{"formula": "t-Hf0.5Zr0.5O2 (112) slab in vacuum (P42/nmc, 8 cation layers)", "case": "indexed on a 3.6 × 3.6 × 5.2 Å cell, Hf and Zr in alternate planes, 2×1 cell, bare", "xc": "r2SCAN+rVV10", "remark": "not checked against measurements; it may have no barrier to the lower form; only metastable", "layer-averaged bond length for cation layer 1 (layer 1 outermost, both faces averaged) [Å]": 2.086, "layer-averaged bond length for cation layer 2 (layer 1 outermost, both faces averaged) [Å]": 2.117, "layer-averaged bond length for cation layer 3 (layer 1 outermost, both faces averaged) [Å]": 2.167, "layer-averaged bond length for cation layer 4 (layer 1 outermost, both faces averaged) [Å]": 2.144}
{"formula": "Pca2_1 ZrO2 (111) slab in vacuum (2 cation layers)", "case": "polar axis c, with 4 × (O replaced by 2 F) on each face per 46 Å² cell, faces named by its polarization as cut", "xc": "r2SCAN+rVV10", "remark": "not checked against measurements; the film left that phase as it relaxed, and what it became depends on the search; the phase may yet survive in DFT", "average bond length in cation layer 1 from the positive polar surface [Å]": 2.096, "average bond length in cation layer 2 from the positive polar surface [Å]": 2.107}
{"formula": "a free-standing (101) film of 5 cation layers cut from tetragonal (P42/nmc) HfO2", "case": "indexed on a 3.6 × 3.6 × 5.2 Å cell, at -3% biaxial strain, bare", "xc": "r2SCAN+rVV10", "remark": "not checked against measurements", "layer-averaged bond length for cation layer 1 (layer 1 outermost, both faces averaged) [Å]": 2.154, "layer-averaged bond length for cation layer 2 (layer 1 outermost, both faces averaged) [Å]": 2.143, "layer-averaged bond length for cation layer 3 (layer 1 outermost, both faces averaged) [Å]": 2.140}
{"formula": "free-standing (100) film of 8 cation layers cut from body-centred tetragonal (P42/mnm) ZnO", "case": "indexed on a 5.5 × 5.5 × 3.3 Å cell, bare", "xc": "r2SCAN+rVV10", "remark": "not checked against measurements", "layer-averaged bond length for cation layer 1 (layer 1 outermost, both faces averaged) [Å]": 1.918, "layer-averaged bond length for cation layer 2 (layer 1 outermost, both faces averaged) [Å]": 1.961, "layer-averaged bond length for cation layer 3 (layer 1 outermost, both faces averaged) [Å]": 1.966, "layer-averaged bond length for cation layer 4 (layer 1 outermost, both faces averaged) [Å]": 1.967}
{"formula": "a free-standing (-201) film of 4 cation layers cut from θ (C2/m) Al2O3", "case": "indexed on a 11.8 × 2.9 × 5.6 Å cell, bare", "xc": "r2SCAN+rVV10", "remark": "not checked against measurements; the film left that phase as it relaxed, and what it became depends on the search", "layer-averaged bond length for cation layer 1 (layer 1 outermost, both faces averaged) [Å]": 1.831, "layer-averaged bond length for cation layer 2 (layer 1 outermost, both faces averaged) [Å]": 1.826}
{"formula": "freestanding anatase (I41/amd) TiO2 (001) slab with 6 cation layers", "case": "at -2% biaxial strain, bare", "xc": "r2SCAN+rVV10", "remark": "not checked against measurements", "layer-averaged bond length for cation layer 1 (layer 1 outermost, both faces averaged) [Å]": 1.884, "layer-averaged bond length for cation layer 2 (layer 1 outermost, both faces averaged) [Å]": 1.931, "layer-averaged bond length for cation layer 3 (layer 1 outermost, both faces averaged) [Å]": 1.930}
{"formula": "free-standing wz-AlN(10-10) (bulk space group P6_3mc, thickness of 6 cation layers)", "case": "2×1 cell, with 2 NH3 taken up on each face per 31 Å² cell", "xc": "r2SCAN+rVV10", "remark": "not checked against measurements", "layer-averaged bond length for cation layer 1 (layer 1 outermost, both faces averaged) [Å]": 1.877, "layer-averaged bond length for cation layer 2 (layer 1 outermost, both faces averaged) [Å]": 1.888, "layer-averaged bond length for cation layer 3 (layer 1 outermost, both faces averaged) [Å]": 1.888}